Computed values

Task: estimate the DFT (r2SCAN) result for an O atom (bonded to 2 In and 1 Ga; to 3 In and 1 Ga without the defect; 2.71 Å from the defect) at an O vacancy holding one H (charge -1; as H on metal; the missing O was bonded to 3 In and 1 Ga; nearest metals Ga at 1.9 Å, In at 2.6 Å, In at 2.7 Å, In at 3.1 Å and Ga at 3.2 Å) in low-density amorphous InGaZnO₄ (5.53 g/cm³) (remark: not checked against measurements; a learned potential made the glass; metals trap two of the electrons, and in HSE06 such forms are almost never as stable as charge +1; includes a lasting rearrangement of the glass; without the cell's charged background, about 0.2 eV higher per unit of positive charge; with the core hole its sign may differ).
Answer: O 1s binding energy shift without final-state effects, relative to the O average in the defect-free film -0.17 eV and O 1s binding energy shift without final-state effects, relative to the same atom in the absence of the defect -0.37 eV

Q: What does scalar-relativistic r²SCAN give for a free pair of neutral silicon and krypton atoms (lowest-lying electronic state obtained)?
A: The highest occupied orbital eigenvalue ε_H at 1.8 Å is -3.87 eV, the highest occupied orbital eigenvalue ε_H at 2 Å is -4.05 eV, the highest occupied orbital eigenvalue ε_H at 2.2 Å is -4.19 eV, the highest occupied orbital eigenvalue ε_H at 2.4 Å is -4.33 eV, the highest occupied orbital eigenvalue ε_H at 2.6 Å is -4.45 eV and the highest occupied orbital eigenvalue ε_H at 2.8 Å is -4.56 eV.

Q: What does rev-vdW-DF2//r²SCAN+rVV10 give for the reaction Ru(EtCp)2 → C14H17Ru* + H* (by C-H scission; Ru(EtCp)2 = bis(ethylcyclopentadienyl)ruthenium) at a full inhibitor layer of ethanol (bound by EtOH → C2H5O* + ½ H2; 5.9 per nm²), less one molecule per cell, on clean molybdenum (110) surface (supercell area of 1.54 nm²) (remark: not checked against measurements; the reference layer relaxed to a lower form)?
A: The transition-state level, with the zero of energy at the separated reactants is 0.64 eV, the energy barrier with respect to the adsorbed state is 1.22 eV, the ΔE‡ shift of the TS level by the inhibitor (inhibited − uninhibited, best site on each) is 3.34 eV and the reaction energy to the adsorbed products, relative to the separated reactants is -0.52 eV.

Q: What does r²SCAN + Landauer transport give for the Σ3 (111) symmetric tilt grain boundary about the [11̄0] axis in CsCl-type NiAl, with an interstitial F (solute coverage of 7.04 nm⁻²) (remark: this method missed its lab check on pure metals' clean boundaries; the solute changed the boundary's structure; may not be converged)?
A: The additional specific resistance due to the solute is 1.01 fΩ m², the RA product is 1.71 fΩ m², the electron reflection coefficient R (mean) is 64.8 % and the conductance per area from the Landauer formula is 0.3798 ×10¹⁵ S/m².

Q: What does DFT (r2SCAN) give for an O atom (neighbours Ga at 1.86 Å (which has 3 O), Zn at 1.95 Å (4 O), Zn at 1.95 Å (4 O); 3.2 Å from the defect) at an O vacancy (charge +1; the missing O was bonded to 1 In, 1 Ga and 2 Zn; nearest metals Ga at 1.8 Å, Zn at 2.0 Å, In at 2.5 Å, Zn at 2.6 Å and Ga at 3.2 Å) in amorphous multicomponent oxide with In, Ga and Zn cations in a mole ratio of 1:1:4 (remark: a learned potential made the glass; this form is never the stable one in HSE06)?
A: The l = 0 component of the spin population in the atom's PAW augmentation sphere is 0.005 electrons and the p-orbital spin population in the atom's PAW sphere is 0.060 electrons.

Task: estimate the r²SCAN on r²SCAN+rVV10 geometries result for a surface N atom (bonded to H and Si, and to Si of the adsorbate; level with the adsorbate-free surface's top heavy atom) beside the adsorbed product of the step N-H* + N-Si(SiCl3)Cl2* → (N)2Si(SiCl3)Cl* + HCl (earlier: Si2Cl6 binds at N-H and loses Cl as HCl; SiCl3 = trichlorosilyl) on β-Si₃N₄ (0001) facet functionalized with NH₂ at 6.0/nm² and NH at 6.0/nm² (θ = 0.67 nm⁻²) (remark: the product may have lower forms).
Answer: N Bader charge (ground state) -1.96 e and final-state Bader charge of N, including the core-hole charge -1.56 e

Q: What does a collision-limit estimate on PBE0-D3(BJ) give for the gas-phase reaction SnCl3(NHMe) → SnCl3 + NHMe (remark: not checked against measurements)?
A: The log10 of an upper bound on the high-pressure rate constant in s⁻¹ at 200 °C is -9.1, the log10 of an upper bound on the high-pressure rate constant in s⁻¹ at 300 °C is -4.3 and the log10 of an upper bound on the high-pressure rate constant in s⁻¹ at 400 °C is -0.8.

Task: estimate the r²SCAN-D4//ωB97X-D3(BJ) result for the gas-phase ion-pair formation e⁻ + Hf(NH2)(NMe2) → Hf(NH2)⁺ + NMe2⁻ + e⁻ (remark: not checked against measurements).
Answer: thermodynamic threshold (T = 0 K) 9.48 eV

Q: What does r²SCAN on PBEsol geometries give for atomic site-swapping disorder in Al1 Ir1 (Pm3̄m) (long-range order parameter S = 0.75, with 1 fully ordered and 0 fully disordered) (remark: a cell changed shape, which a film might not allow)?
A: The approximate relative contribution of iridium to the PDOS at E_F is 97 % and the approximate relative contribution of aluminum to the PDOS at E_F is 3 %.

Q: What does B2GP-PLYP-D3(BJ)//ωB97X-D3(BJ) give for the gas-phase EI fragmentation pathway BCl(OH)₂ + e⁻ → B(OH)₂ + Cl⁺ + 2e⁻ (remark: not checked against measurements)?
A: The thermodynamic threshold (T = 0 K) is 18.02 eV.

Q: What does r²SCAN on HSE06 geometries give for an Al substitutional on Ti in tetragonal SrTiO₃ (I4/mcm) (charge +1, spin 1, about C1 symmetry, nucleus: O with 2 Ti at 1.90 to 2.04 Å and 2 Sr at 2.67 to 2.72 Å, 2.72 Å from the atom with the most spin, mean of 2 alike) (remark: some of the distortion may be the host's own)?
A: The ¹⁷O NQCC is -1.30 MHz and the Voronoi atomic spin population ρ is 0.065 electrons.

Q: What does harmonic transition-state theory on optB88-vdW//rev-vdW-DF2 give for the elementary step Ta(CH₃)₃Cl₂* + Al(CH₃)₃* → Al(CH₃)₃Cl* + Ta(CH₃)₃Cl* on Al-terminated Al₃Ta(110) (remark: the same calculation in rev-vdW-DF2 missed its lab check on barriers; DFT didn't follow the whole path)?
A: The log10(k_rev/s⁻¹) at 300 °C, per site at unit coverages is -2.5.